First-principles data

ErTaC₂ (101̄4) surface in R3̄m, no. 166
functional: DFT-r2SCAN
work function: 3.84 eV

Hf₂V₃Co (011̄5) surface in R3̄m, no. 166, treated as non-magnetic
functional: DFT-r2SCAN
work function: 3.86 eV

Ti₄InN (101) surface in C2/m, no. 12
functional: DFT-r2SCAN
work function: 3.71 eV

HfRh3B in Pm-3m, (110) surface
functional: DFT-r2SCAN
work function: 4.02 eV

Mn₆AlSi (112) surface in C2/m, no. 12
functional: DFT-r2SCAN
work function: 4.40 eV

Co₂MnSn (210) surface in Fm3̄m, no. 225
functional: DFT-r2SCAN
work function: 4.22 eV

Y₃SnSe₂ (101̄) surface in C2/m, no. 12
functional: DFT-r2SCAN
work function: 3.22 eV

Y₄TlS₂ (012) surface in Cmcm, no. 63
functional: r2SCAN+rVV10
work function: 3.68 eV

NiPdAl2 in P4/mmm, (001) surface, no spin
functional: DFT-r2SCAN
work function: 4.46 eV

Sr₃MnN₃ (0001) surface in P6₃/m, no. 176
functional: DFT-r2SCAN
work function: 2.83 eV

RbMo₃Te₃ (101̄0) surface in P6₃/m, no. 176
functional: r2SCAN+rVV10
work function: 3.03 eV

ZrPd5Si in P4/mmm, (001) surface
functional: DFT-r2SCAN
work function: 5.15 eV

Mg₄Ga₈Sn₄AsN₁₅ (010) surface in Cm, no. 8
functional: DFT-r2SCAN
work function: 5.21 eV

A15 Mo₃Os (221) surface in Pm3̄n, no. 223
functional: r2SCAN+rVV10
work function: 4.41 eV

Ba₃Ag₄Cd₄ (100) surface in Immm, no. 71
functional: DFT-r2SCAN
work function: 3.31 eV

Sc₅Ge₂ (110) surface in C2/c, no. 15
functional: r2SCAN+rVV10
work function: 3.12 eV

NiAs-type AuSn (112̄4) surface
functional: RPBE
work function: 4.38 eV

Ta₂MoBe₂ (111) surface in P4/mbm, no. 127
functional: DFT-r2SCAN
work function: 4.38 eV

Er₄Sb₃Se (011̄8) surface in R3̄m, no. 166
functional: r2SCAN+rVV10
work function: 3.60 eV

Ta₃B₄ (121) surface in Immm, no. 71
functional: DFT-r2SCAN
work function: 4.40 eV

La₂Pd₃Au₄ (100) surface in Fmmm, no. 69
functional: DFT-r2SCAN
work function: 3.90 eV

HfW2 in I4/mmm, (101) surface
functional: DFT-r2SCAN
work function: 4.11 eV

Hf5Si3N in P63/mcm, (11-22) surface
functional: DFT-r2SCAN
work function: 3.77 eV

ordered Fe₃Ge₀.₅Si₀.₅ (111) surface in P4/mmm, no. 123
functional: DFT-r2SCAN
work function: 4.30 eV